Calculated properties

- gaseous ScH(iPr)2⁺, doublet, cation of: hydridodiisopropylscandium: ωB97X-D3(BJ) lowest Hirshfeld spin population on one isopropyl ligand 0.00, highest Hirshfeld spin population on one isopropyl ligand 0.87